DFT results

1. Ti2Ni2AlSb (space group I-42d, #122), valence-band holes: r2SCAN + SOC (remark: The undoped crystal's own electrons and holes change the coefficient by 10 μV/K or more up to 10¹⁹ per cm³ at 600 K and up to 10²⁰ at 900 K, and the second set's often at heavier doping and lower temperature too. Those values, of which some even have their sign reversed, hang on the gap, and on giving electrons and holes the same relaxation time. HSE06 gives these bands a gap of 0.79 eV) peak relaxation-time-normalized power factor at 300 K 30 ×10¹⁰ W/(m K² s), peak relaxation-time-normalized power factor at 600 K 40 ×10¹⁰ W/(m K² s), peak relaxation-time-normalized power factor at 900 K 40 ×10¹⁰ W/(m K² s)